DFT (r2SCAN) gives antimony replacing selenium (Sb_Se) in Ga3AlSeTe5 [Cm] (1 in 5) a unit-cell parameter a of 13.90 Å, a b of 4.159 Å, a c-axis lattice parameter of 12.15 Å, an average nearest-neighbor distance at the 2-coordinate dopant site of 2.606 Å and a relative variation of the volume per atom of 0.578 %.
DFT (r2SCAN) predicts that RuP3 [P-1] has a unit-cell parameter a of 5.895 Å, a b of 5.952 Å, a c-axis lattice parameter of 8.117 Å, a ρ of 5.263 g/cm3, a mean distance to the closest neighbouring atom of 2.228 Å and a smallest interatomic separation of 2.185 Å.
DFT (r2SCAN) predicts that CoNi2AuN [P4/mmm] has a unit-cell parameter a of 3.852 Å and a c-axis lattice parameter of 3.752 Å.
DFT (r2SCAN) predicts that palladium replacing cobalt (Pd_Co) in Be4CoAl [F-43m] (1 in 8) has a unit-cell parameter a of 5.969 Å, an average nearest-neighbor distance at the 16-coordinate dopant site of 2.544 Å and a relative variation of the volume per atom of 1.674 %.
DFT (r2SCAN) gives scandium replacing strontium (Sc_Sr) in orthorhombic SrCuO2 (1 in 8) a unit-cell parameter a of 3.574 Å, a b of 15.81 Å, a c-axis lattice parameter of 3.958 Å, an average nearest-neighbor distance at the 7-coordinate dopant site of 2.377 Å and a relative variation of the volume per atom of -2.029 %.
DFT-PBEsol gives gallium(I) tetrachloroaluminate [P21/c] a unit-cell parameter a of 7.062 Å, a b of 9.471 Å, a c-axis lattice parameter of 11.82 Å, a ρ of 2.497 g/cm3, a mean distance to the closest neighbouring atom of 2.298 Å and an interaxial angle β in the conventional cell of 126.7 degrees.
DFT (r2SCAN) gives niobium replacing titanium (Nb_Ti) in Hf2TiSiC4 [P3m1] (1 in 4) a unit-cell parameter a of 3.398 Å, a c-axis lattice parameter of 11.10 Å, an average nearest-neighbor distance at the 4-coordinate dopant site of 2.049 Å and a relative variation of the volume per atom of 0.411 %.
DFT (r2SCAN) predicts that silicon replacing arsenic (Si_As) in Ni5GaAs [P4/mmm] (1 in 4) has a unit-cell parameter a of 3.627 Å, a c-axis lattice parameter of 6.283 Å, an average nearest-neighbor distance at the 8-coordinate dopant site of 2.278 Å and a relative variation of the volume per atom of -0.813 %.